compound; system; theory; remark; result
Si3H8* → SiH3SiH2* + SiH3* on Si-terminated TaSi2(10-12) with 7.9 CH3 nm⁻² preadsorbed; in-plane cell area 1.53 nm²; RPBE//rev-vdW-DF2; "the surface itself rearranges; the layer rearranges into a higher form than its reference, and a lower one may exist; an adsorbed state may be short-lived; the layer has a lower arrangement that the search missed; counts from the reactant's rearranged layer; the top may be too high, as its layer is in a higher form than the reactant's; further bonds break past the saddle"; reverse activation barrier from the separately adsorbed products 1.74 eV
α-cristobalite SiO2(101) with 4.9 single silanols per nm²; "C atom (in a molecule with no bond to the surface; bonded to 2 H, O and C; one of 2 alike) of intact adsorbed SiHMe(OEt)2, coverage 0.61 per nm²"; HSE06 ΔSCF on r2SCAN+rVV10 geometries; its lab check passed, but had no case like this; core-level C 1s binding energy (from the vacuum level of the adsorbate-free surface, calibrated to one measured line) 292.41 eV
amorphous InGaZnO_x (In/Ga/Zn molar ratio 1/3/6); "H atom (of a hydroxyl; nearest O at 0.985 and 1.96 Å; its O has Ga at 1.88 Å (which has 4 O), Zn at 2.03 Å (4 O)) at interstitial H (charge -1; as a hydroxyl; nearest metals Zn at 2.2 Å, Zn at 2.4 Å, Ga at 2.4 Å, Zn at 2.7 Å and Zn at 2.8 Å)"; LAK on r2SCAN geometries; "such values missed their lab check, which had only other elements; a learned potential made the glass; metals trap two of the electrons, and in HSE06 such forms are almost never as stable as charge +1; includes a lasting rearrangement of the glass"; "quadrupole coupling C_Q of ²H 0.233 MHz; field-gradient asymmetry η 0.01"
baddeleyite (ZrO2); pair made of a chlorine-on-oxygen substitution and an yttrium-on-zirconium substitution, charge -1, spin 1/2, on the O site with 3 Zr at a mean 2.09 Å, about C1 symmetry, nucleus: Zr with 7 O at 2.06 to 2.29 Å, 3.11 Å from the atom with the most spin; r2SCAN on HSE06 geometries; "hardly checked against measurements for such a metal; the orbital term is left out, and may be large; the isotropic part lacks core polarization; in a test radical the isotropic part was over 25% off the all-electron value"; axial ⁹¹Zr hyperfine coupling b (A∥ = a + 2b) -6.69 MHz